According to DFT-r2SCAN, NiCu3 (Pm-3m, no. 221) (remark: metallic, and in good metals electrons carry most of the heat) has a κe (Wiedemann–Franz, 300 K) of 240 W/(m K), a B/G ratio of 3.07, a longitudinal speed of sound of 5.26 km s⁻¹, a shear sound velocity of 2.51 km s⁻¹, an average sound speed v_avg of 2.82 km s⁻¹, a Debye temperature θD of 376 K and a minimum lattice thermal conductivity of 1.1 W/(m K).

At the DFT-r2SCAN level, TiTaNb6 (Amm2, no. 38) (remark: metallic, and in good metals electrons carry most of the heat) shows a κe (Wiedemann–Franz, 300 K) of 16 W/(m K), a B/G ratio of 4.94, a longitudinal speed of sound of 4.83 km s⁻¹, a shear sound velocity of 1.93 km s⁻¹, an average sound speed v_avg of 2.19 km s⁻¹, a Debye temperature θD of 249 K and a minimum lattice thermal conductivity of 0.71 W/(m K).

According to DFT-r2SCAN, YNiCuGe2 (I-4m2, no. 119) (remark: metallic, and in good metals electrons carry most of the heat) has a κe (Wiedemann–Franz, 300 K) of 58 W/(m K), a B/G ratio of 2.11, a longitudinal speed of sound of 5.21 km s⁻¹, a shear sound velocity of 2.81 km s⁻¹, an average sound speed v_avg of 3.14 km s⁻¹, a Debye temperature θD of 369 K and a minimum lattice thermal conductivity of 0.94 W/(m K).

At the DFT-r2SCAN level, SrMgPdZn (R3m, no. 160) (remark: metallic, and in good metals electrons carry most of the heat) shows a κe (Wiedemann–Franz, 300 K) of 45 W/(m K), a B/G ratio of 2.46, a longitudinal speed of sound of 3.74 km s⁻¹, a shear sound velocity of 1.92 km s⁻¹, an average sound speed v_avg of 2.15 km s⁻¹, a Debye temperature θD of 221 K and a minimum lattice thermal conductivity of 0.50 W/(m K).